| formula | system | method | remark | EIS − E(DB⁰) − E(H2, gas) [eV] | ΔETS vs. DB⁰ + H2(g) [eV] | final-state energy on the reaction path, measured from the unreacted neutral dangling bond and isolated H2 [eV] | reaction energy ΔEr with non-interacting reactants and non-interacting products [eV] |
|---|---|---|---|---|---|---|---|
| near-interface Si dangling bond backed by three O, SiO2 on Si(111) | 4.8 Å into the amorphous SiO2 from interface 2, total charge 0, reaction: Si• + H2 → Si-H + H | r²SCAN | one path at one site in one model; the same calculation in HSE06 missed its lab check | 0.11 | 0.46 | 0.31 | 0.38 |
| Si DB with Si_2O backbonding near the interface of HfO2/SiO2/Si(001) | 0.6 Å into the Si from interface 1, the upper (001) face of Si against SiO2, total charge 0, reaction: Si• + H2 → Si-H + H | RPBE | one path at one site in one model; the released atom ends up bonded, not free; the same calculation in HSE06 missed its lab check | 0.00 | 1.18 | 0.60 | 1.26 |